First-principles data

1. ordered Cd0.8Zn0.2S0.8Te0.2(010) surface (space group Imm2, No. 44), film thickness 8.3 Å: DFT (r2SCAN) IP 5.34 eV
2. MgSi2O5(001) surface (space group Cmcm, No. 63), film thickness 9.6 Å: r²SCAN+D3(BJ)-ATM IP 7.60 eV
3. TlOCl (space group Pmmn), sheet, 2 layers: r²SCAN+rVV10 IP 7.82 eV
4. YZnPS (space group R-3m, No. 166), isolated sheet, 1 layer thick: rVV10 IP 6.29 eV
5. SrZnO2(100) surface (space group Pnma, No. 62), film thickness 14.5 Å: DFT (r2SCAN) IP 5.14 eV
6. BaLaS2F(100) surface (space group P4/nmm, No. 129), film thickness 6.3 Å: HSEsol IP 4.61 eV
7. BiSb3S2Te4 (space group Pm, No. 6), isolated sheet, 1 layer thick: HSE06+D3 (remark: doubtful) IP 5.38 eV
8. Zn2GaNO2(100) surface (space group Cmc21, No. 36), film thickness 9.6 Å: r²SCAN+D4 IP 5.73 eV
9. Tl2SeBr6(101) surface (space group I4/m, No. 87), film thickness 17.7 Å: DFT (LDA) IP 6.83 eV
10. TlCdBr3 (space group Pnma), (010) surface, 4.1 Å film: hybrid DFT (HSE06) IP 7.29 eV
11. Ga2Ti2O7(010) surface (space group P21/c, No. 14), film thickness 9.8 Å: DFT (PBEsol) IP 7.21 eV
12. SrCaTi2O6 (space group I-42m), (100) surface, 10.8 Å film: hybrid DFT (HSE06) IP 7.23 eV
13. SrSn2Te3(010) surface (space group Immm, No. 71), film thickness 9.6 Å: BLYP IP 3.96 eV
14. K2CdSnS4(100) surface (space group C2, No. 5), film thickness 7.1 Å: HISS IP 6.61 eV
15. Mg2TaN3(010) surface (space group C2/m, No. 12), film thickness 9.2 Å: HISS+SOC IP 5.35 eV
16. Na2Li2PbSb2(10-11) surface (space group R-3m, No. 166), film thickness 8.4 Å: HISS+SOC IP 3.98 eV